GeGaAsTe (#156) was studied in PET-OMAD-S+D3(BJ) (machine-learned potential) (remark: doubtful: it relaxed to a cell whose proportions differ from the given one's by over 8%), where its elastic constant C44 equals 27.98 GPa and its Poisson's ratio (Hill average) equals 0.258.
Within HSE06, SrMgS2 (#123) (lattice parameters set to CaMgS2 values) is found to have a computed smallest direct gap of 3.055 eV.
Lu2ScInO (P4/mmm) (on the lattice of Y2ScInO) was studied in r2SCAN, where its density of states within about 0.2 eV of the Fermi level equals 0.794 states/eV per atom.
Within HSE06+D3, AgAuN4Te2 (#2) (-0.75% [010] uniaxial strain) is found to have a longest distance from Te to its first shell of neighbours of 2.680 Å and a mean transverse strain of 0.146 %.
Within PET-OMAD-S (machine-learned potential), ordered Sr0.5Ca0.5O (#123) (pressurized to 4 GPa) (remark: without LO-TO splitting) is found to have a highest zone-center phonon frequency of 386 cm-1.
Within PBEsol, NaAlSe2 (#122) is found to have a mean electron effective mass of 0.22 m_e.
ScZrV2P2 (I4mm) was studied in HSE06, where its density of states within about 0.2 eV of the Fermi level equals 0.290 states/eV per atom.
Within HSE06+BSE, Al2B3N5 (#44) is found to have a refractive index at 589 nm with excitons of 2.193.
NiCuAl2 (R3m) was studied in EAM (force field) (remark: doubtful: it relaxed to a cell whose proportions differ from the given one's by over 8%), where its lowest optical phonon at the zone centre (negative if imaginary) equals 64.64 cm⁻¹.
Within r2SCAN, YBiO3 (R-3) is found to have a density of 7.428 g/cm³, a mean distance to the nearest neighbour of 2.237 Å, a lattice constant a of 6.026 Å, a lattice constant c of 14.75 Å and a mean distance from the Y site to its 6 nearest neighbours of 2.294 Å.
Pb2SiS4 (#40) was studied in PBEsol, where its computed smallest direct gap equals 1.624 eV.
Within r2SCAN, In2B2AsBi3 (#5) is found to have a lowest optical phonon at the zone centre (negative if imaginary) of 41.42 cm⁻¹.
Within PBEsol, YGe3 (#63) ([010] axis strained by +2%, remaining dimensions unchanged) (remark: without LO-TO splitting) is found to have a highest zone-center phonon frequency of 241 cm-1.
In the lab, BN (h-BN, P63/mmc) at ambient pressure shows a band gap of 5.97 eV (approximate). Within GW (G0W0 from HSE06), BN (#42) (pressurized to 2 GPa) is found to have a computed band gap of 5.12 eV.
Within r2SCAN+rVV10, ordered Sn0.25Ge0.25Si0.5O2 (#10) is found to have a computed smallest direct gap of 3.326 eV.
Fr2PI3Br2 (Cm) was studied in HSE06, where its formation energy equals -1.02 eV/atom.
Within vdW-DF2, Lu2In2S (#166) is found to have a formation energy of -0.81 eV/atom.
Within HSE06, Ba2SrSb2AsP3 (Cm) is found to have a density of states within about 0.2 eV of the Fermi level of 0.096 states/eV per atom.
In3Al2AsSb4 (R3m) was studied in r2SCAN, where its formation energy equals -0.28 eV/atom.
Within r2SCAN, tetragonal perovskite SrHfO3 (under biaxial strain of +0.75% in the (110) plane) is found to have a lowest optical phonon at the zone centre (negative if imaginary) of -70.24 cm⁻¹, a mean electronic relative permittivity of 4.082 and a long-wavelength refractive index (mean over directions) of 2.021.
Within SCAN, ordered ZrSi0.75Ge0.25Te0.5Se0.5 (#42) (remark: doubtful: it includes the strain energy of another functional's geometry) is found to have an energy of mixing from Zr2Si2TeSe and Zr2Ge2TeSe in the P4mm structure of 4.097 meV/atom.
CdSnO3 (#161) was studied in PBEsol, where its elastic Debye temperature equals 446.7 K.
NaO (#12) was studied in PBEsol, where its mean electronic relative permittivity equals 2.503 and its long-wavelength refractive index (mean over directions) equals 1.582.
CaScCu2Pb2 (#164) (under biaxial strain of +1.5% in the (0001) plane) was studied in LDA, where its density of states within about 0.2 eV of the Fermi level equals 0.454 states/eV per atom and its mean in-plane stress, positive in tension equals 2.267 GPa.
Within MACE-MPA-0 (machine-learned potential), Pb6CdSTe6 (R3m) (+1.5% biaxial strain in the (0001) plane, other dimensions held) is found to have a lowest optical phonon at the zone centre (negative if imaginary) of -27.56 cm⁻¹.
Within PBEsol, SrPtSi3 (#42) is found to have a density of states within about 0.4 eV of the Fermi level of 0.298 states/eV per atom and a highest zone-centre vibration of the computed cell of 400.0 cm⁻¹.
Within PET-OMat-S (machine-learned potential), Ag4TiS4 (#121) is found to have a volume of 22.5 Å³/atom.
Within HSE06, CsKMgSe2 (#119) is found to have a formation energy of -1.06 eV/atom.
Within r2SCAN, Hf2N2Se (#71) is found to have a formation energy of -1.94 eV/atom.
Within PET-OMat-S (machine-learned potential), La3TeS2 (P-3m1) is found to have a shear modulus (Hill average) of 29.92 GPa, a Young's modulus (Hill average) of 78.25 GPa, an elastic constant C11 of 105.9 GPa, an elastic constant C12 of 38.58 GPa, an elastic constant C13 of 57.97 GPa and an elastic constant C33 of 89.32 GPa.
CdPbS2 (#160) was studied in r2SCAN, where its lowest optical phonon at the zone centre (negative if imaginary) equals -26.61 cm⁻¹.
TiCoAl (#107) was studied in LDA, where its lowest optical phonon at the zone centre (negative if imaginary) equals 195.2 cm⁻¹.